DFT results

optB88-vdW//rev-vdW-DF2 run on AlI3* → AlI2* + I* on the Al-terminated Al3Ti(110) surface (remark: this method puts whole depositions too far uphill) finished: ΔrE for separately adsorbed species = -0.04 eV
optB88-vdW//r2SCAN+rVV10 run on a-SiO2 with a surface OH coverage of 4.1 per nm², reaction O-H* + ZrCp(NMe2)3 → O-Zr(NMe2)3* + CpH (ZrCp(NMe2)3 = (cyclopentadienyl)tris(dimethylamido)zirconium), 1.45 nm² of surface per supercell (remark: not checked against measurements; includes a surface proton's move; one patch of a glass that a learned potential made; the slab has a lower form) finished: reaction energy from the separated reactants to the adsorbed products = -1.47 eV, ΔE, separated reactants → separated products = -1.01 eV, desorption energy E_des of the gas-phase product = 0.46 eV
r2SCAN+rVV10//rev-vdW-DF2 run on the reaction SiCl3N(CH3)2* → N(CH3)2* + SiCl3* on Ni/Si-terminated NiSi(111) (remark: not checked against measurements) finished: ΔrE for separately adsorbed species = -1.10 eV
optB88-vdW//rev-vdW-DF2 run on ε-TaN(10-11) surface reaction TaNI2(ad) + H(ad) → TaNI(ad) + HI(ad) (N termination) (remark: this method puts whole depositions too far uphill) finished: ΔrE for separately adsorbed species = 2.47 eV
rev-vdW-DF2 run on the reaction C2* → 2 C* on Si-terminated ZrSi2(021) (axes c < a < b) (remark: not checked against measurements) finished: ΔrE for separately adsorbed species = -0.55 eV
RPBE//rev-vdW-DF2 run on cleavage of the bond between Al and one N(CH3)2 ligand in Al(N(CH3)2)2(Me-amd)* yielding Al(N(CH3)2)(Me-amd)* and N(CH3)2* on the Al/Rh termination of RhAl(110), Me-amd: N,N'-dimethylacetamidinate (remark: this method puts whole depositions too far uphill) finished: ΔrE for separately adsorbed species = -0.64 eV
HSE06-D3(BJ)//r2SCAN+rVV10 with a ωB97M-V cluster correction run on F/Si(110) at a coverage of one F on every top-layer Si atom, etch step (*Si)SiF3 → *SiF + SiF2(g) (SiF2 leaving; once the site has reacted with 2 F2), simulation box with 1.25 nm² in-plane area (remark: not checked against measurements; may include the relief of strain in an etched pit) finished: reaction energy (to the adsorbed products, before desorption) = 0.69 eV
rev-vdW-DF2 run on reaction Ir(C2H5)Cl2* + H* → IrCl2* + C2H6* on the Ir(111) surface (remark: this method puts whole depositions too far uphill; a bond is so stretched that an adsorbate may be little more than its pieces) finished: ΔrE for separately adsorbed species = -0.01 eV
RPBE//rev-vdW-DF2 run on reaction Al(EtCp)(CH3)2* → Al(EtCp)(CH3)* + CH3* on Al/Ir-terminated IrAl(110) (remark: this method puts whole depositions too far uphill) finished: ΔrE for separately adsorbed species = -0.48 eV
optB88-vdW//r2SCAN+rVV10 run on clean (0001) surface of ruthenium, reaction AlMe3 → C3H8Al* + H* (by C-H scission; AlMe3 = trimethylaluminium) at a full inhibitor layer of aniline (bound by aniline → C6H6N* + ½ H2; 1.9 per nm²), 1.57 nm² of surface per supercell (remark: not checked against measurements; other bonds change too) finished: reaction energy from the separated reactants to the adsorbed products = -1.45 eV
r2SCAN+rVV10 run on TiN(100) (clean surface), reaction [C2H3O2]* + MoCp2H2 → H* + [C2H3O2]MoH(C5H5)2* (MoCp2H2 = bis(cyclopentadienyl)dihydridomolybdenum) at a full inhibitor layer of acetic acid (bound by AcOH → C2H3O2* + ½ H2; 5.6 per nm²), 1.78 nm² of surface per supercell (remark: not checked against measurements) finished: reaction energy from the separated reactants to the adsorbed products = 1.59 eV
r2SCAN+rVV10//rev-vdW-DF2 run on the reaction HCOOH* → COOH* + H* on Mo(110) precovered with 2.3 (Cp) per nm², 1.75 nm² cell (remark: not checked against measurements) finished: ΔrE for separately adsorbed species = -0.64 eV